HfSn3S8 [R-3m], +1.5% biaxial strain in the (0001) plane, other dimensions held by DFT (r2SCAN) (remark: doubtful) => directional harmonic mean hole mass ⟨1/m_h*⟩⁻¹ 1.120 m_e
Ag₂LiScBr₆ [#225], P = 6 GPa by DFT-PBE (remark: doubtful) => directional harmonic mean hole mass ⟨1/m_h*⟩⁻¹ 0.929 m_e
InScN₂ [#156] by WC (remark: doubtful) => directional harmonic mean hole mass ⟨1/m_h*⟩⁻¹ 0.584 m_e
Na₂Pb₆BiSbO₁₂ [#148] by PBE+D3 => directional harmonic mean hole mass ⟨1/m_h*⟩⁻¹ 1.139 m_e
MgZnO₂ [#12], ε_biax = +1.5% in the (001) plane by DFT (r2SCAN) => directional harmonic mean hole mass ⟨1/m_h*⟩⁻¹ 1.620 m_e
Ca₂ScNbO₆ [#87] by revPBE (remark: doubtful) => directional harmonic mean hole mass ⟨1/m_h*⟩⁻¹ 0.838 m_e
TiGeSiO₆ [#3] by DFT-PBEsol => directional harmonic mean hole mass ⟨1/m_h*⟩⁻¹ 2.544 m_e
Ca₅ZnO₆ [#164] by DFT (LDA) => directional harmonic mean hole mass ⟨1/m_h*⟩⁻¹ 0.885 m_e
layered LiNbO₂, ε_biax = +2% in the (0001) plane by DFT-PBE => directional harmonic mean hole mass ⟨1/m_h*⟩⁻¹ 0.582 m_e
jadeite (NaAlSi₂O₆), ε_biax = +1.5% in the (001) plane by DFT (r2SCAN) => directional harmonic mean hole mass ⟨1/m_h*⟩⁻¹ 2.502 m_e, energy relative to the unstrained structure 3.581 meV per atom, ⟨σ_∥⟩ (tension positive) 3.904 GPa
CsBMo₂O₈ [#164] by DFT (r2SCAN) (remark: doubtful) => directional harmonic mean hole mass ⟨1/m_h*⟩⁻¹ 2.200 m_e
defect chalcopyrite HgGa2Se4 [I-4] by DFT-PBEsol => directional harmonic mean hole mass ⟨1/m_h*⟩⁻¹ 0.210 m_e
CdZnBr₄, 2D sheet by DFT-PBE (remark: doubtful) => directional harmonic mean hole mass ⟨1/m_h*⟩⁻¹ 0.972 m_e
Li₂TaNbO₆ [#148], P = 2 GPa by DFT-PBEsol (remark: doubtful) => directional harmonic mean hole mass ⟨1/m_h*⟩⁻¹ 1.666 m_e
Cu₂InAlO₄ [#164] by DFT-PBEsol (remark: doubtful) => directional harmonic mean hole mass ⟨1/m_h*⟩⁻¹ 3.193 m_e
AuAlTi₂O₆ [#25], P = 10 GPa by LDA+U (remark: doubtful) => directional harmonic mean hole mass ⟨1/m_h*⟩⁻¹ 1.931 m_e